Calculated properties

Calculations on a neutral indium-on-iron antisite defect in tetragonal FeNi2InC (P4/mmm, No. 123) (30-atom cell) with r²SCAN (remark: not the ground state) yield a density of states within about 0.4 eV of the Fermi level of 0.379 states/eV per atom, a spin polarisation near the Fermi level of -1.62 %, a net spin moment of the cell of 10.2 μB and a largest spin moment on one atom of 2.293 μB. Calculations on bromine incorporated on the carbon sublattice in 2H-SiC (P63mc, No. 186) (1 in 36) with HSE yield a calculated widest gap near the Fermi level of 2.404 eV and a calculated gap between filled and empty levels of 0.000 eV. In experiments on undoped SiC (2H, P63mc), the band gap is 3.3 eV (298 K, indirect, approximate).